When the (110) face of Co2AlSi [P4/mmm, tetragonal] (3.8 Å slab) is calculated with SCAN+rVV10 (remark: doubtful), the magnetization M is 0.5 Bohr magnetons per atom. We ran r2SCAN meta-GGA on the (100) face of TiMn2Ga5 [I4/mmm, tetragonal] (7.6 Å slab) and found that its magnetization M is 0.9 Bohr magnetons per atom. When CoFePd3Ni3 [P4mm, tetragonal] is calculated with r2SCAN meta-GGA, the magnetization M is 1.1 Bohr magnetons per atom. When the (111) face of Cs2NpBr6 [Fm-3m, cubic] (12.7 Å slab) is calculated with PBEsol+SOC, the magnetization M is 0.3 Bohr magnetons per atom. We ran HSE06 hybrid DFT on Ti4Fe2As3 [Amm2] and found that its magnetization M is 0.6 Bohr magnetons per atom. When the (100) face of FeCoPtNi [I-4m2, tetragonal] (5.5 Å slab) is calculated with DFT (PBEsol), the magnetization M is 1.5 Bohr magnetons per atom. When the (110) face of Heusler NbCo2Al [Fm-3m, cubic] (4.2 Å slab) is calculated with SOGGA, the magnetization M is 0.0 Bohr magnetons per atom. We ran r2SCAN meta-GGA on KCrTe2 [R-3m] and found that its magnetization M is 0.8 Bohr magnetons per atom. When the (101) face of Zr2TiGa2 [P4/mbm, tetragonal] (11.6 Å slab) is calculated with DFT (PBEsol), the magnetization M is 0.1 Bohr magnetons per atom. When a (11-20)-oriented film of GdCuO2 (approximately 7 Å thick, indexed in the ordered unit cell, with Co on the outermost Gd sites) is calculated with HISS, the magnetization M is 1.4 Bohr magnetons per atom. When the (0001) face of ErH3O3 [P6_3/m, hexagonal] (3.5 Å slab) is calculated with DFT (PBEsol) (remark: not the ground state), the magnetization M is 0.4 Bohr magnetons per atom. We ran BEEF-vdW on VFeSb [P6_3/mmc, hexagonal] (remark: doubtful) and found that its magnetization M is 0.3 Bohr magnetons per atom. We ran OFR2 on Mn2Co2Ni2Au2N [Fmmm, orthorhombic] and found that its magnetization M is 1.1 Bohr magnetons per atom. We ran HSE06 hybrid DFT on Mn3Ge [Fm-3m] and found that its magnetization M is 3.1 Bohr magnetons per atom. As measured, Mn3Ge (D0_22, I4/mmm) has a saturation moment per atom of 0.23 μB (298 K, composition Mn3.4Ge). We ran r²SCAN+rVV10 on the (001) face of nickel metasilicate [C2/c, monoclinic] (4.9 Å slab) and found that its magnetization M is 0.4 Bohr magnetons per atom. We ran r2SCAN meta-GGA on the (001) face of LaCoGe2 [Cmcm, orthorhombic] (10.5 Å slab) and found that its magnetization M is 0.1 Bohr magnetons per atom. We ran DFT-LDA on a (111)-oriented film of platinum (thickness of about 9 Å, with substitution of the outermost Pt by Ni) and found that its magnetization M is 0.6 Bohr magnetons per atom. When V2Mo2S4Te3Se [Pm] is calculated with TM, the magnetization M is 0.1 Bohr magnetons per atom. When Ni3Cu4 [C2/m, monoclinic] is calculated with r2SCAN meta-GGA, the magnetization M is 0.2 Bohr magnetons per atom. We ran DFT (PBEsol) on the (110) face of ScHfRhCo [F-43m, cubic] (4.5 Å slab) and found that its magnetization M is 0.0 Bohr magnetons per atom. When the (11-20) face of CoPdCuSn [P3m1, trigonal] (3.9 Å slab) is calculated with DFT (PBEsol), the magnetization M is 0.4 Bohr magnetons per atom. When the (110) face of TiVO4 [I4_1md, tetragonal] (11.4 Å slab) is calculated with DFT-LDA, the magnetization M is 0.2 Bohr magnetons per atom. When TaMn4Cd [F-43m] is calculated with DFT (PBEsol), the magnetization M is 0.4 Bohr magnetons per atom. When ZrFeNi4 [F-43m] is calculated with DFT (PBEsol), the magnetization M is 0.6 Bohr magnetons per atom.